DFT results

At the r2SCAN level, a neutral V-on-Fe antisite in Ta2VFe3 in R-3m (24-atom cell) (remark: doubtful) shows a mean outward displacement of first-shell atoms from the defect site of 0.012 Å and a greatest distance moved by any host atom of 0.037 Å.